DFT results

a-InGaZnO4, Ga atom (bonded to 4 O; 2.91 Å from the defect) at interstitial H (charge -1; as H on metal; nearest metals Zn at 1.7 Å, In at 1.8 Å, Ga at 2.9 Å, Zn at 3.0 Å and In at 3.2 Å) by r2SCAN (remark: not checked against measurements; a learned potential made the glass; usually not the lowest form at this charge; includes a lasting rearrangement of the glass; without the cell's charged background, about 0.2 eV higher per unit of positive charge; with the core hole its sign may differ) -> initial-state Ga 1s binding-energy shift (relative to its element's mean in the defect-free film) -0.02 eV, initial-state Ga 1s binding-energy shift (relative to the same atom without the defect) -0.07 eV